Simulation summary

Within r²SCAN, a Ga atom (with a share of the trapped electrons; neighbours O at 1.85, 1.86 and 1.93 Å; nearest metal Ga at 2.47 Å; 4.62 Å from the defect) at interstitial H (charge -1; as a hydroxyl; nearest metals Ga at 2.5 Å, Ga at 2.7 Å, Ga at 3.1 Å, Ga at 3.3 Å and Ga at 3.3 Å) in amorphous GaZnO_x (Ga/Zn = 2/1) (remark: a learned potential made the glass; metals trap two of the electrons; includes a lasting rearrangement of the glass) is found to have a gain of s electrons in the atom's sphere (relative to the same atom without the defect) of 0.06.